Computed values

1. OsI2F6 (P-1, triclinic): r2SCAN+rVV10 mean Bader basin volume (Os) 10.4 Å³, mean Bader basin volume (I) 35.0 Å³, mean Bader basin volume (F) 15.1 Å³
2. LiSiTe2 (P-1, triclinic): r2SCAN+rVV10 mean Bader basin volume (Li) 4.2 Å³, mean Bader basin volume (Si) 16.1 Å³, mean Bader basin volume (Te) 44.8 Å³